When Si2SnGe (P31m) is calculated with LDA, the formation energy from the elements is 0.09 eV/atom.

We ran LDA on Pb replacing In (Pb_In) in indium scandium oxide (InSc3O6) (R3) (1 out of 4) and found that its total spin moment per cell is 1 μ_B and its largest on-site spin moment is 0.379 μ_B.

We ran PBEsol on a neutral Rh antisite on the Ru site (Rh_Ru) in intermetallic RuRhAl2 (P4/mmm) (32-atom simulation cell) and found that its mean outward relaxation of the nearest neighbours around the defect is 0.018 Å and its greatest distance moved by any host atom is 0.018 Å.

We ran r²SCAN on a sheet of ScSbSe2Te (R3m) (1-layer-thick film) (remark: doubtful: it includes the strain energy of another functional's geometry) and found that its formation energy from the elements is -1.00 eV/atom.